DFT results

Compound; Symmetry; Case; Theory; Average nearest-neighbor distance around Rh (CN = 2) [Å]
orthorhombic Sr2La2CoRh; Amm2, no. 38; periodic 1/1 multilayer; r2SCAN; 2.831